| Compound | Space group | Case | Method | Remark | Result | measured |
|---|---|---|---|---|---|---|
| CdPbTi$_{2}$ | I4/mmm, No. 139 | neutral Cd self-interstitial, 32-atom cell, from the pure elements | r²SCAN | doubtful: it includes the strain energy of another functional's geometry | formation energy 3.68 eV | - |
| CNbW | P3m1, No. 156 | (11$\bar{2}$0) face, 7.7 Å film | LDA | - | density of states within about 0.2 eV of the Fermi level 0.769 states/eV per atom | - |
| KZnBi | P4/nmm | (100) surface, 11.8 Å film | LDA | - | work function 3.31 eV | - |
| HfSSe | R3m | sheet, 2 layers | PBE+D3(BJ) | - | mean distance to the nearest neighbour 2.599 Å; height between the outermost atoms 9.461 Å; mean spacing of the layers 6.216 Å | - |
| AlAsInP | R3m, No. 160 | substitutional Ge on the P site (next to 1 Al and 3 In), 1 in 8 | GGA-PBEsol | - | lattice constant a 4.079 Å; lattice constant c 40.41 Å; mean distance from the doped site to its 4 nearest neighbours 2.530 Å; change in volume per atom 0.685 % | - |
| Hg$_{3}$S$_{2}$Se$_{3}$TeZn$_{3}$ | P31m, No. 157 | - | HSE06 | doubtful: it includes the strain energy of another functional's geometry | energy of mixing from HgZnSSe and HgZnTeSe in the P3m1 structure 0.239 meV/atom | - |
| h-Al$_{2}$Ti | - | - | GGA-PBE | - | density of states within about 0.4 eV of the Fermi level 0.496 states/eV per atom | - |
| Heusler Co$_{2}$FeSi | - | (110) face, 7.8 Å film | CHGNet 0.3.0 (machine-learned potential) | - | surface energy 0.99 J/m2 | - |
| Ta2O5 | Cmmm | - | PBE0@PBE | - | calculated widest gap near the Fermi level 4.658 eV; calculated gap between filled and empty levels 4.658 eV | Ta2O5 (phase not stated): band gap 4.0 eV (approximate) |
| C$_{2}$GeSi$_{3}$ | I$\bar{4}$m2, No. 119 | (100) face, 4.9 Å film | LDA | doubtful: it includes the strain energy of another functional's geometry | surface energy 1.76 J/m2 | - |
| γ-NOTa | - | (100) face, 12.4 Å film | SevenNet-l3i5 (machine-learned potential) | - | surface energy 0.93 J/m2 | - |
| L21 AlCo$_{2}$Cr | - | - | WC | doubtful: it includes the strain energy of another functional's geometry | formation energy -0.23 eV/atom | - |
| Ge$_{2}$HfO$_{8}$Zr | I$\bar{4}$, No. 82 | - | r²SCAN | - | calculated band gap 4.50 eV | - |
| rutile HfO2 | P42/mnm | (001) surface, 8.0 Å film | WC | - | ionization energy 5.21 eV | - |
| Sb2RuFeO6 | R3 | - | MACE-MPA-0 (machine-learned potential) | - | elastic constant C11 104.1 GPa; elastic constant C12 72.53 GPa; elastic constant C13 11.83 GPa; elastic constant C33 71.70 GPa; elastic constant C44 10.80 GPa; highest zone-centre vibration of the computed cell 598.5 cm⁻¹ | - |
| Ag$_{3}$Ge | P$\bar{6}$m2, No. 187 | (11$\bar{2}$0) face, 8.6 Å film | GGA-PBE | - | work function 4.08 eV | - |
| 2H-tin disulfide | - | ultrathin sheet, 1 layer | PBEsol+D3(BJ) | - | electron affinity 5.16 eV | SnS2 (P-3m1): electron affinity 4.2 eV |
| WSiC2 | P63mc | neutral C vacancy (4-fold site), 32-atom cell | GGA-PBE | - | mean outward shift of the defect site's first shell of neighbours 0.028 Å; largest shift of a host atom 0.528 Å | - |
| Sr2MgWO6 | I4/m | (100) surface, 8.3 Å film | GGA-PBEsol | - | mean distance to the nearest neighbour 1.985 Å; distance between the film's outermost nuclei 7.762 Å; shortest distance between two atoms 1.808 Å | - |
| FeB$_{4}$ (iron tetraboride) | Pnnm, No. 58 | (010) face, 7.9 Å film | LDA | doubtful: it includes the strain energy of another functional's geometry | surface energy 4.18 J/m2 | - |
| Au$_{2}$Ni$_{3}$Sn$_{2}$ | C2/m, No. 12 | (001) face, 5.0 Å film | GGA-PBE | - | surface energy 0.84 J/m2 | - |
| rock salt potassium chloride | - | - | optB88-vdW | - | calculated widest gap near the Fermi level 5.195 eV; calculated gap between filled and empty levels 5.195 eV | band gap 8.4 eV (direct) |
| LiInO2 | I41/amd | (100) surface, 8.7 Å film | GGA-PBEsol | - | mean distance to the nearest neighbour 2.131 Å; distance between the film's outermost nuclei 6.705 Å; shortest distance between two atoms 2.103 Å | - |
| AgAlSeTe | Cc, No. 9 | - | HSE06@PBE | - | calculated band gap 1.91 eV | - |